First-principles data

With DFT-LDA, we obtain for tetragonal U2Cu2In (#127) (remark: not the ground state) a magnetization M of 1.1 μB per atom.
Calculations on tetragonal MgMnRu4Ga2 (#123) (ordered P4/mmm structure with 33% unlike-atom pairs) with DFT (PBEsol) yield a magnetization M of 0.3 μB per atom.
With SCAN+rVV10, we obtain for trigonal Mo3Co4Sn2 (#164) a magnetization M of 0.8 μB per atom.
Calculations on CoNiGa2 (P4/mmm) (P4/mmm order with 11% unlike pairs) with HSE06 hybrid DFT yield a magnetization M of 0.3 μB per atom.
With HISS, we obtain for monoclinic OsS2Br12 (#12) (0.5 GPa) a magnetization M of 0.1 μB per atom.
With HSE06 hybrid DFT, we obtain for Cs2RbVOF5 (I4mm) a magnetization M of 0.1 μB per atom.
Calculations on cubic HfMnCoRh (#216) with DFT (PBEsol) yield a magnetization M of 1.2 μB per atom.
With SOGGA, we obtain for rhombohedral RbErS2 (#166) (2 GPa) a magnetization M of 0.8 μB per atom.
Calculations on NbMnNi2 (I4/mmm) (spins 120° spiral) with HSE06 hybrid DFT yield a magnetization M of 0.0 μB per atom.
Calculations on triclinic C12H12Cl4CuN2 (#2) with DD-RSH-CAM yield a magnetization M of 0.0 μB per atom.
With PBEsol+SOC, we obtain for tetragonal FePt3 (#139) a magnetization M of 0.9 μB per atom. Experiment gives FePt3 (disordered, Fm-3m) a saturation moment per atom of 1 μB (disordered by plastic deformation, 24.9 at.% Fe).
Calculations on triclinic Cd2Mn2SSe3 (#1) with PBEsol+SOC yield a magnetization M of 0.0 μB per atom.
With r²SCAN+rVV10, we obtain for hexagonal Mn2Ga2S5 (#194) (lattice fixed to that of Co2Ga2S5) a magnetization M of 1.1 μB per atom.
With r²SCAN+SOC, we obtain for cubic CrRu3 (#221) (lattice fixed to that of CrCo3) a magnetization M of 0.0 μB per atom.
Calculations on trigonal SrCoGaO6 (#163) with WC yield a magnetization M of 0.4 μB per atom.
With r2SCAN meta-GGA, we obtain for CaCoO2 (P4/mmm) (at 4 GPa) a magnetization M of 0.5 μB per atom.